Simulation summary

Within HSE06 ΔSCF on r2SCAN+rVV10 geometries, a surface Zr atom (bonded to 6 O; 1.3 Å below the adsorbate-free surface's top heavy atom) beside reacted Cl2 (split into Cl (on Zr) and ClHO (with OH from the slab, on Zr)) on ZrO₂(-111) (monoclinic, hydroxylated, bridging OH at 4.5 nm⁻²) (surface coverage 0.75 nm⁻²) (remark: its lab check passed, but had no case like this; its calibration, in a metal, may not carry over; other products may be lower; less sure for a transition metal in a compound) is found to have a core-level Zr 3d5/2 binding energy (from the vacuum level of the adsorbate-free surface, calibrated to one measured line) of 186.54 eV.
A Zr atom (in a molecule with no bond to the surface; bonded to 4 N) of intact adsorbed Zr(NMe2)4 on amorphous SiO2 with 4.1 Si-CH3 per nm² (coverage 0.69 per nm²) was studied in r2SCAN ΔSCF on r2SCAN+rVV10 geometries (remark: its lab check passed, but had no case like this; one small patch, and a learned potential made the glass; its calibration, in a metal, may not carry over; less sure for a transition metal in a compound), where its core-level Zr 3d5/2 binding energy (from the vacuum level of the adsorbate-free surface, calibrated to one measured line) equals 184.55 eV.